{"compound": "Sc2Ge2Te5", "space_group": "P3m1", "method": "LDA", "remark": "doubtful: it includes the strain energy of another functional's geometry", "energy relative to the P-3m1 ordering with 29% unlike pairs [meV/atom]": 14.72}